Computed values

| Formula | System | Functional | Cr-C bond length (avg.) [Å] | Intermolecular d_min(C···H) [Å] | Shortest intermolecular hydrogen–hydrogen contact distance [Å] | Shortest intermolecular carbon–carbon contact distance [Å] |
|---|---|---|---|---|---|---|
| solid Cr(C13H15)2 (C13H15 has SMILES CC(C)(C)[c-]1ccc2ccccc21) | molecular crystal, space group P21/c, 2 formula units per primitive cell | rev-vdW-DF2 | 2.301 | 2.66 | 2.21 | 3.58 |
| solid Cr(C14H17)2 (C14H17 has SMILES Cc1cc2c(C)c(C)c(C)c(C)c2[cH-]1) | crystalline molecular solid, C2/c symmetry, primitive-cell Z = 2 | rev-vdW-DF2 | 2.159 | 2.74 | 2.19 | 3.55 |